According to rev-vdW-DF2, ScI2 adsorbed on Al/Sc-terminated Al3Sc(111) has a shortest bond from adsorbate Sc to surface Al of 2.74 Å, a shortest bond from adsorbate I to surface Sc of 3.01 Å and a Sc-I bond length within the adsorbate of 2.81 Å.